Simulation summary

At the DFT (r2SCAN) level, CsSnClIBr (P4/mmm, tetragonal) ([100] axis strained uniaxially by +1.2%) shows an electron effective mass of 0.11 m_e.
At the DFT (PBEsol) level, ordered Sn0.5Si0.5O2 (Cmmm, orthorhombic) (+3% [010]/[100] shear strain) shows an electron effective mass of 0.27 m_e.
At the DFT (r2SCAN) level, Ba2ZrTiO6 (P4/mmm, tetragonal) (at 8 gigapascals) shows an electron effective mass of 0.63 m_e.
At the rev-vdW-DF2 level, SnPt2S6 (P-31m, trigonal) ((0001)-plane biaxial strain: -2%) (remark: doubtful) shows an electron effective mass of 0.68 m_e.
According to PBE+D3(BJ), Ca4BiI5 (I4/mmm, tetragonal) has an electron effective mass of 0.40 m_e.
According to DFT (PBE), AlN (F-43m) (+2% biaxial strain in the (111) plane, other dimensions held) has an electron effective mass of 0.38 m_e.
At the DFT (PBEsol) level, Mg2GaAl3O8 (Cm, monoclinic) ([010] axis strained uniaxially by +2.4%) shows an electron effective mass of 0.33 m_e.
According to DFT (r2SCAN), Al2ScInN4 (P2/m) (remark: doubtful) has an electron effective mass of 0.59 m_e.
At the RPBE level, cubic perovskite PbSnO3 (Pm-3m, cubic) (at the lattice parameters of CaSnO3) shows an electron effective mass of 0.22 m_e.
According to DFT (PBE), Cd3S2Se (P3m1, trigonal) ((0001)-plane biaxial strain: -1.5%) has an electron effective mass of 0.10 m_e.
According to DFT (PBEsol), CaY2Ta2O9 (I4/mmm, tetragonal) (at 4 gigapascals) has an electron effective mass of 0.41 m_e.
According to DFT (PBEsol), Pb2ZrSnO6 (Pmm2, orthorhombic) ((010) in-plane biaxial strain of +3.6%, no out-of-plane cell relaxation) has an electron effective mass of 0.52 m_e.